We ran HSE06 on r2SCAN geometries on an O atom (bonded to 2 Ga and 1 Zn; 2.57 Å from the defect) at an O vacancy holding one H (charge +1; as H on metal; the missing O was bonded to 1 Ga and 2 Zn; nearest metals Ga at 1.7 Å, Zn at 2.0 Å, Ga at 3.0 Å, Zn at 3.1 Å and Ga at 3.7 Å) in underdense amorphous InGaZnO$_4$ of density 5.53 g/cm³ (remark: such values missed their lab check; a learned potential made the glass; the sign means little, as η is near 1) and found that its oxygen-17 quadrupolar coupling C_Q is 4.53 MHz.

We ran PBEsol ΔSCF on r2SCAN+rVV10 geometries on an N atom (in C12H31MoN4; bonded to H, 2 C and Mo) of reacted Mo(NtBu)2(NMe2)2 (turned into C12H31MoN4 (with H from the slab, on O)) on am-SiO$_2$ with a surface OH concentration of 4.1 per nm² (surface coverage 0.34 nm⁻²) (remark: not checked against measurements; one small patch, and a learned potential made the glass; the surface is metastable, as it has a lower form; other products may be lower) and found that its core-level N 1s binding-energy shift (relative to N bonded to 2 C and Mo in gaseous Mo(NtBu)2(NMe2)2) is 1.98 eV.